Q: What does LAK on r²SCAN geometries give for an In atom (bonded to 5 O and 1 H; to 6 O without the defect; 1.80 Å from the defect) at interstitial H (charge -1; as H on metal; nearest metals Zn at 1.7 Å, In at 1.8 Å, Ga at 2.8 Å, In at 3.3 Å and In at 3.4 Å) in a-In–Ga–Zn–O with cation ratio In:Ga:Zn = 4:1:1 (remark: such values missed their lab check, which had only other elements; a learned potential made the glass; usually not the lowest form at this charge)?
A: The nuclear quadrupole interaction constant C_Q(¹¹⁵In) is -298 MHz.

Task: estimate the r²SCAN-D4/SMD//B3LYP-D4 result for the aqueous cleavage of the Ge-Ge bond of GeH-Ge at a corner of a ten-atom cage cut from germanium and capped with H, as on a (111) face (a cluster model of germanium) by water (extra explicit H2O: 3, medium: pure water, mechanism: direct with no adduct) (remark: this method missed its lab check; no saddle was found, so a constrained structure stands in for it).
Answer: ΔG‡ of the first step (concerted Ge–O formation and Ge–Ge cleavage) measured from the separated reactants at 25 °C 164.2 kJ/mol

Q: What does DFT-r2SCAN give for a free-standing 0.92 nm thick (100) film of Mo3Si (Pm-3n) (7 atomic layers, both faces Mo/Si-terminated, 300 K, current along the more conductive in-plane <100> axis) (remark: not checked against measurements)?
A: The Sharvin conductance per width GSh/W at a Fermi-level offset of -0.2 eV is 7.53 G₀/nm, the Sharvin conductance per width GSh/W at a Fermi-level offset of -0.1 eV is 8.19 G₀/nm, the Sharvin conductance per width GSh/W at a Fermi-level offset of +0.1 eV is 8.73 G₀/nm and the Sharvin conductance per width GSh/W at a Fermi-level offset of +0.2 eV is 8.34 G₀/nm.

Q: What does B2GP-PLYP-D3(BJ)//ωB97X-D3(BJ) give for the gas-phase dissociative electron attachment e⁻ + Ti(NHtBu)(OMe)3 → Ti(OMe)3 + NHtBu⁻ (remark: not checked against measurements)?
A: The Eth (thermochemical, 0 K) is 2.70 eV.

Q: What does r²SCAN on HSE06 geometries give for a complex of a missing magnesium atom and lithium on the magnesium site in periclase (magnesium oxide) (charge -1, spin 1, about C2v symmetry, nucleus: O with 4 Mg at 2.10 to 2.20 Å and 1 Li at 2.22 Å, with the most spin, mean of 2 alike) (remark: in a test radical the isotropic part was over 25% off the all-electron value)?
A: The isotropic hyperfine interaction with the oxygen-17 nucleus is -42.9 MHz and the anisotropic part b of the ¹⁷O hyperfine interaction (A∥ = a_iso + 2b) is -51.2 MHz.

Task: estimate the r²SCAN on HSE06 geometries result for a complex of germanium on the aluminum site and gallium on the aluminum site in sapphire (alumina) (charge 0, spin 1/2, about C3 symmetry, nucleus: Ge with 6 O at 1.97 to 2.12 Å, part of the defect and with the most spin) (remark: this charge is never the stable one; the isotropic part lacks core polarization).
Answer: isotropic ⁷³Ge hyperfine constant -1599 MHz and uniaxial part (A∥ − A_iso)/2 of the Ge-73 hyperfine tensor -0.60 MHz

Q: What does HSE06 ΔSCF on r²SCAN geometries give for a Zn atom (neighbours O at 1.96, 2.11, 2.15, 2.18 and 2.18 Å; nearest metal Ga at 2.84 Å; 2.64 Å from the defect) at interstitial H (charge +1; as a hydroxyl; nearest metals Zn at 2.4 Å, Ga at 2.4 Å, In at 2.4 Å, Zn at 2.6 Å and In at 2.7 Å) in a-In–Ga–Zn–O with cation ratio In:Ga:Zn = 2:1:3 (remark: not checked against measurements; a learned potential made the glass; includes a lasting rearrangement of the glass; without the cell's charged background, about 0.2 eV higher per unit of positive charge)?
A: The Zn 2p chemical shift in binding energy, referenced to the average of all Zn sites in the defect-free film is 0.43 eV.

Task: estimate the r²SCAN ΔSCF on r²SCAN+rVV10 geometries result for an F atom (bonded to Si of the surface; F-surface Si 1.62 Å) of reacted XeF2 (split into Xe (with no bond to the surface) and 2 × F (on Si)) on p(2×2) asymmetric-dimer phase of clean Si0.5Ge0.5(100) (surface coverage 0.82 nm⁻²) (remark: not checked against measurements; one random arrangement of the alloy; other products may be lower).
Answer: F 1s XPS chemical shift referenced to the F atom bonded to Xe in the free XeF2 molecule -1.28 eV, F 1s CLS in the initial-state approximation, relative to F bonded to Xe in isolated XeF2 molecules 0.07 eV and final-state component ΔE_final of the F 1s shift from F bonded to Xe in XeF2 gas -1.35 eV

Task: estimate the RPBE on r²SCAN geometries result for silver on the nitrogen site in Ti2AlN (P6_3/mmc, #194) (remark: not checked against measurements).
Answer: Ag impurity formation energy, referenced to bulk Ag and N2 9.07 eV

Q: What does DFT-r2SCAN give for P42/nmc tetragonal ZrO2, In on 6.25% of cation sites, compensating O vacancies on 1.56% of O sites (film constrained in plane to the (111) net of the polar phase, biaxially strained by -2%, own lowest-energy orientation, alloy modeled by one Zr30In2O63 SQS) (remark: the same calculation in r2SCAN+rVV10 missed its lab check)?
A: The film energy relative to the polar orthorhombic phase (Pca2_1) film is -5.5 meV per formula unit.

Q: What does DFT-HSE06 give for platinum on the aluminum site in w-aluminum nitride (q = -2, S = 1/2, approximately C1 symmetry)?
A: The summed spin population Σρ(Al) is 0.05 electrons, the summed spin population Σρ(N) is 0.32 electrons and the summed spin population Σρ(Pt) is 0.63 electrons.

Q: What does ωB97M-V//r²SCAN+rVV10 give for the reaction O-H* + O-V(NMe2)3* → (O)2V(NMe2)2* + HNMe2 (later ligand exchange; following O-H* + V(NMe2)4 → O-V(NMe2)3* + HNMe2; the grafted V is bonded to one O of the surface) on non-crystalline SiO2 with 4.1 surface OH per nm² (surface supercell of 1.45 nm²) (remark: not checked against measurements; one patch of a glass that a learned potential made)?
A: The ΔE to the non-interacting products (reaction energy) is 0.65 eV, the E_rxn to the isolated products, best site sampled is 0.44 eV, the energy of reaction to the adsorbed products (desorption not included) is -0.05 eV and the energy required to desorb the gaseous product is 0.70 eV.

Q: What does transition-state theory on rev-vdW-DF2//r²SCAN+rVV10 give for the reaction Ge-H* + Ti(NMe2)4 → Ge-Ti(NMe2)3* + HNMe2 (ligand exchange on a hydrogen-ended surface) on 2×1-reconstructed Ge(100) with each dimer atom terminated by one H (surface supercell of 1.28 nm²) (remark: not checked against measurements; a lower path may exist)?
A: The base-10 logarithm of the rate constant (s⁻¹) at 100 °C, with the adsorbed state as the initial state is 9.8, the base-10 logarithm of the rate constant (s⁻¹) at 200 °C, with the adsorbed state as the initial state is 10.4, the base-10 logarithm of the rate constant (s⁻¹) at 300 °C, with the adsorbed state as the initial state is 10.9 and the base-10 logarithm of the rate constant (s⁻¹) at 400 °C, with the adsorbed state as the initial state is 11.2.

Task: estimate the r²SCAN+rVV10 result for EtSH adsorbed on GaN(0001), with H on three in four of the top Ga atoms (associative (non-dissociative) adsorption at 0.95 nm⁻²) (remark: the slab has an unscreened polarization field).
Answer: shortest interfacial S-Ga bond, adsorbate S to substrate Ga 2.46 Å and largest change in d(S–H) from the free to the adsorbed molecule 0.016 Å

Q: What does r²SCAN on r²SCAN+rVV10 geometries give for a surface Si atom (bonded to 3 N, and to Mo of the adsorbate; 0.1 Å below the adsorbate-free surface's top heavy atom) beside intact adsorbed Mo(CO)6 on clean β-Si3N4(0001) surface (surface coverage 0.67 nm⁻²) (remark: the surface is metastable, as it has a lower form; at best metastable, as a reacted form is lower)?
A: The Bader effective charge of silicon in the ground state is 2.31 e and the Si Bader charge (core-hole state, incl. hole charge) is 2.03 e.

Q: What does DFT-r2SCAN give for diffusion of the interstitial F along the Σ3 (111)[1-10] symmetric tilt grain boundary in CsCl-type NiAl (remark: not checked against measurements; some host atoms leave their sites in the lowest form)?
A: The migration barrier Em, [1-10] direction is 0.60 eV, the migration barrier Em, [11-2] direction is 0.60 eV, the lowest-direction migration energy relative to bulk is 0.26 eV and the migration barrier in the easiest direction minus the bulk's, plus the segregation energy is -1.35 eV.

Q: What does harmonic transition-state theory on r²SCAN+rVV10//rev-vdW-DF2 give for the decomposition of Al(CH3)3* to Al(CH3)2* + CH3* on CH2CHCH2-covered Al/Ir-terminated IrAl(110) at 2.9 CH2CHCH2/nm² (A = 1.02 nm²) (remark: the same calculation in rev-vdW-DF2 missed its lab check on clean surfaces' barriers; a bond is so stretched that an adsorbate may be little more than its pieces; an adsorbed state may be short-lived; it may split as it lands; no saddle, as the path falls straight to the products)?
A: The log10(kf/s⁻¹) at 200 °C is 11.4, the log10(kf/s⁻¹) at 300 °C is 11.7 and the log10(kf/s⁻¹) at 400 °C is 11.8.

Task: estimate the r²SCAN+rVV10 result for a freestanding (101)-oriented rutile GeO2 (P42/mnm) film 6 cation layers thick (1:1 replacement of oxygen by NH, 2 per side in a 46 Å² (2×1) cell) (remark: not checked against measurements; sensitive to the arrangement of H).
Answer: magnitude of the vacuum potential step across the slab 0.00 eV and ionisation energy change ΔIE from the bare film (bulk band-edge reference, two-face average) -0.43 eV

Q: What does r²SCAN+rVV10 give for a shorted capacitor of wurtzite Al0.67Sc0.33N (0001) on Pt(111) and under W-ended WN(0001) (8 cation planes thick, ordered alloy with zigzag chains of the rarer cation, fcc Pt and NiAs-type WN strained to fit the film, abrupt single-domain model, polarized away from the top interface, at the interface that the polarization points toward) (remark: not checked against measurements)?
A: The interlayer spacing between the last cation layer of the film and the first electrode layer is 2.41 Å, the rumpling of the electrode's first atomic plane is 0.10 Å, the areal Bader charge density of the nearer half of the electrode is -5.54 e/nm², the average Bader charge of the film's outermost N atoms is -2.18 e and the Δz_max of the film's N beyond its outermost cations is -0.50 Å.

Q: What does PBEsol ΔSCF on r²SCAN+rVV10 geometries give for a Zn atom (in CH3Zn; bonded to C, and to 2 O of the surface) of the adsorbed product of the step O-H* + ZnMe2 → O-ZnMe* + CH4 on hydroxylated wz-ZnO(0001) (5.6 μ-OH nm⁻²) (surface coverage 0.92 nm⁻²) (remark: not checked against measurements; the slab has an unscreened polarization field; the product may have lower forms)?
A: The core-level Zn 2p3/2 binding-energy shift (relative to Zn bonded to 2 C in gaseous ZnMe2) is -3.82 eV.

Task: estimate the HSE06 on r²SCAN+rVV10 geometries result for (Y, F) co-substituted perovskite BaZrO3 (1 Y on Zr sites and 1 F on O sites per 8 formula units) (most stable ordering identified (Cm), optimized at zero stress) (remark: not checked against measurements).
Answer: computed E_gap 4.73 eV

Q: What does PBEsol on HSE06 geometries give for a complex of an interstitial lithium atom and lithium on the gallium site in monoclinic gallium oxide (charge 0, spin 1/2, on the Ga site with 4 O at a mean 1.84 Å, about C1 symmetry, nucleus: Li with 3 O at 1.79 to 1.95 Å, 1 Li at 2.24 Å and 1 Ga at 2.49 Å, part of the defect, 3.14 Å from the atom with the most spin) (remark: a lower, rearranged state exists)?
A: The ⁷Li Fermi contact coupling A_iso is -0.26 MHz, the ⁷Li dipolar hyperfine coupling T (A∥ = a_iso + 2T) is 0.53 MHz and the site spin magnetisation (Voronoi-cell integration) is 0.000 electrons.

Q: What does ωB97M-V/SMD//B3LYP-D4 give for the intermediate for In-N bond breaking in InN wet etching by aqueous F⁻ (cluster model InF2(H2O)-NHIn(OH)2(H2O)) (3 further explicit waters, etchant at 1 mol/L, a path on which the metal first binds the new group; at this point: with the bond whole and a new group other than water on the metal)?
A: The Wiberg index of the scissile In–N bond to the leaving group is 0.43, the charge of the central In in Knizia's intrinsic atomic orbital scheme is 1.60 e and the leaving N atom charge (IAO) is -1.01 e.

Q: What does DFT-r2SCAN give for interstitial Ru in amorphous Zn2SiO4 (charge state q = +2, arithmetic mean over cells) (remark: not checked against measurements; a learned potential made the glass; a lower path may be missing)?
A: The activation barrier for moving 10 Å from the ground-state site is 2.75 eV.

Task: estimate the HSE06 on r²SCAN+rVV10 geometries result for (Zn, Ge) co-doped layered hexagonal GaN with 8.33% Zn and 8.33% Ge on the cation sites, layers held flat (zero pressure, one Ga40Zn4Ge4N48 SQS) (remark: not checked against measurements).
Answer: total energy difference with respect to the wurtzite phase 456.6 meV per formula unit

Task: estimate the DFT-PBEsol result for the band of the Ga-O stretch of OH bonded to Ga (one mode per cell) at the reacting site before the step O-H* + SiH3(NiPr2) → O-SiH3* + HNiPr2 on amorphous InGaZnO4 surface carrying 6.9 × 10¹⁴ OH/cm² (simulation cell of 1.2 nm²) (remark: such values missed their lab check in r2SCAN+rVV10; one small patch, and a learned potential made the glass).
Answer: harmonic frequency 669 1/cm

Q: What does DFT-r2SCAN give for an O atom (bonded to 1 In, 1 Ga and 1 Zn; 2.80 Å from the defect) at interstitial H (charge -1; as H on metal; nearest metals In at 1.9 Å, In at 2.1 Å, Ga at 2.8 Å, In at 3.0 Å and Ga at 3.0 Å) in a-In–Ga–Zn–O with cation ratio In:Ga:Zn = 1:4:1 (remark: such values missed their lab check; a learned potential made the glass; usually not the lowest form at this charge)?
A: The ¹⁷O quadrupole coupling C_Q (eQV_zz/h) is 4.88 MHz and the asymmetry ηQ of the quadrupole coupling tensor is 0.45.

Task: estimate the rev-vdW-DF2 on r²SCAN+rVV10 geometries result for the reaction Si-N + HCl → Si-Cl + H-N of one molecule with one Si-N bond in Si52N56H16 model of Si-rich a-SiN:H with 13% hydrogen content (attack at the Si of one SiN4 unit, 1.71 Å bond taken as typical, leaving N shared by 3 Si at 105° and 117° to this bond) (remark: barely checked against measurements; the glass is a bond-switching model; probably about 0.2 eV too low, to judge by coupled cluster on molecules; the attacked bond doesn't fully break).
Answer: barrier height ΔE‡ relative to the infinitely separated molecule and glass 2.23 eV and transition-state energy above the molecule's lowest state beside the bond 2.24 eV

Q: What does ωB97M(2) with measured sublimation enthalpies and rev-vdW-DF2's formation energy of the solid give for 5 TiF4 (g) + 24 SiH2Cl2 (g) → Ti5Si3 (s) + 5 SiF4 (g) + 16 SiHCl3 (g) + 16 H2 (g) (remark: the same calculation in ωB97M-V missed its lab check)?
A: The enthalpy of reaction at 298 K is -8.50 eV.

Q: What does HSE06-D3(BJ) on r²SCAN+rVV10 geometries give for one Br atom on suspended single-layer hexagonal BN containing a one-ring (six-atom) vacancy with 6 edge atoms each passivated by a single H (at the top of the permeation barrier)?
A: The total magnetic moment μ_tot (spin contribution) is 1 μ_B and the computed Γ–Γ electronic gap with 72 membrane atoms per supercell is 1.51 eV.

Q: What does r²SCAN on HSE06 geometries give for gallium on the phosphorus site in zinc-blende indium phosphide (charge +3, spin 1/2, about Cs symmetry, nucleus: P with 4 In at 2.54 to 2.56 Å, 7.23 Å from the atom with the most spin, mean of 2 alike) (remark: this charge is never the stable one)?
A: The site spin magnetisation (Voronoi-cell integration) is 0.019 electrons.

Task: estimate the rev-vdW-DF2 result for the elementary step Mo(acac)2* + O* → Mo(CH3C(O)CHC(CH2)O)(acac)* + OH* over Mo(111) (acac: acetylacetonate) (remark: this method puts whole depositions too far uphill).
Answer: reaction energy at infinite separation of the adsorbed species 0.30 eV